hexagonal perovskite Ba5Ta4O15, arsenic-for-oxygen substitution (site 3 of 3), 1 in 15 by GGA-PBEsol (remark: doubtful) => total spin moment per cell 0.125 μ_B, maximum local spin moment 0.054 μ_B
VWGeSi3 in P4mm by GGA-PBEsol => C33 442.3 GPa, C44 202.8 GPa, ν (Hill average) 0.177, longitudinal wave speed cL in a polycrystal 7.137 km s⁻¹, S-wave velocity of the polycrystalline material 4.471 km s⁻¹, ΘD (elastic) 618.1 K
ordered Ta0.5Nb2.5Ir in P-4m2, neutral niobium vacancy (site 1 of 2), 32-atom cell, from the pure elements by r2SCAN+SOC (remark: doubtful: it includes the strain energy of another functional's geometry) => E_form 3.32 eV
PdTe2 in P-3m1, I substituting for Te, 8.33% I by r²SCAN => N(E) within ~0.4 eV of EF 0.475 states/eV per atom
In2Ga2Se3Te in Pm by vdW-DF => atomic volume 33.0 Å³/atom
Cs4RuO4 in I4/m, (001) facet, 5.9 Å film by GGA-PBEsol (remark: not the ground state) => magnetic moment per atom 0.22 μB per atom
L12 TaCo3 in Pm-3m, (311) facet, 4.3 Å film by HSE => magnetic moment per atom 0.94 μB per atom
CaRhSn2 in Cmcm, (001) surface, 11.2 Å film by HSE (remark: doubtful: it includes the strain energy of another functional's geometry) => surface energy per unit area 0.99 J/m²
Ag2Ga2SSe3 in C2, (100) facet, 5.4 Å film by HSE => ionization energy 6.63 eV
Ti5Mo in Cmmm by r²SCAN => D_calc 5.488 g/cm3, mean distance to the closest neighbouring atom 2.687 Å, cell parameter a 4.571 Å, lattice parameter b 14.07 Å, lattice parameter c 3.155 Å, Ti–neighbour distance averaged over the 8 closest atoms 2.848 Å
In3N2P in R3, neutral phosphorus vacancy (site 1 of 2), 24-atom cell by rev-vdW-DF2 => calculated occupied-unoccupied gap 0.000 eV
Y3Se2 in R-3c by r²SCAN => atomic volume 27.3 Å³/atom
C40 TiSi2, (0001) facet, 8.7 Å film by WC => N(E) within ~0.2 eV of EF 0.503 states/eV per atom
In2Al3P2As3 in C2, (100) facet, 13.6 Å film by vdW-DF => E_vac − E_CBM 3.24 eV
RhNi3Ag2 in P1 by GGA-PBEsol (remark: doubtful: the cells may differ in a second way, such as a distortion that only some of them made, so their differences needn't come from the stated change) => magnetic moment per atom 0.32 μB per atom
PtCu3 in Pm-3m, As substituting for Pt, 1 in 8 by r²SCAN => ΔE_sub 0.58 eV
ZnGaAlSe3Te in P1, antimony-for-tellurium substitution, 1 in 5 by r²SCAN => total spin moment per cell 1 μ_B, maximum local spin moment 0.337 μ_B
LiSrBi in Pnma, barium-for-strontium substitution, 1 in 8 by r²SCAN => ΔE_sub 0.02 eV
MnHgC4N4S4 in P1 by HSE => calculated largest eigenvalue gap in the neighborhood of the Fermi level 3.381 eV, calculated occupied-unoccupied gap 3.381 eV, maximum local spin moment 4.476 μ_B
Cs3TeO4F in P-43m, neutral tellurium vacancy, 36-atom cell by DD-RSH-CAM => calculated largest eigenvalue gap in the neighborhood of the Fermi level 4.862 eV, calculated occupied-unoccupied gap 4.862 eV, total spin moment per cell 6 μ_B, maximum local spin moment 1.547 μ_B
Sc2NO in C2/c by r2SCAN+D3(BJ) => N(E) within ~0.4 eV of EF 0.256 states/eV per atom
A15 V3Pd in Pm-3n, As substituting for V, 1 in 24 by r²SCAN => N(E) within ~0.4 eV of EF 1.159 states/eV per atom
InGa3N3As in Cm by MACE-MPA-0 (machine-learned potential) => atomic volume 15.5 Å³/atom
Ta3Ni2 in I4/mmm, (110) surface, 6.7 Å film by r2SCAN+rVV10 => surface energy per unit area 2.94 J/m²
CsIBr2 in R-3m, (11-20) facet, 12.8 Å film by HSE => mean distance to the closest neighbouring atom 2.975 Å, film thickness t from the outermost nuclear positions 10.42 Å, minimum interatomic distance 2.698 Å
Ti4CoAg in P4/mmm, neutral titanium vacancy (13-fold site), 24-atom cell, from the pure elements by MACE-MPA-0 (machine-learned potential) => E_form 2.88 eV
La2PtN2 in I4/mmm, P substituting for N, 1 in 10 by r2SCAN+rVV10 => ΔE_sub 1.11 eV
A15 Nb3Au, scandium-for-gold substitution, 1 in 8 by r2SCAN+SOC => N(E) within ~0.4 eV of EF 1.094 states/eV per atom
Ta4NbMo in Amm2 by PET-OMAD-S (machine-learned potential) => S-wave velocity of the polycrystalline material 1.484 km s⁻¹, ΘD (elastic) 194.2 K
MgRhSb in F-43m by GGA-PBEsol => atomic volume 19.7 Å³/atom
TiCuAgF8 in P3m1 by LDA (remark: doubtful: it includes the strain energy of another functional's geometry) => TiAg2F8–TiCu2F8 mixing energy (P-3m1 endmembers as reference) 12.75 meV per atom
BaZnO2 in Pna2_1, (010) facet, 7.3 Å film by HSE12 => ionization energy 5.12 eV